First-principles data

Q: What does PBEsol give for a (11-20) slab of MgBiO3 (#148) (d_slab = 5.6 Å)?
A: The ionization energy is 6.32 eV.

Q: What does LDA give for a (010) slab of YScInN3 (#59) (d_slab = 11.8 Å)?
A: The ionization energy is 4.24 eV.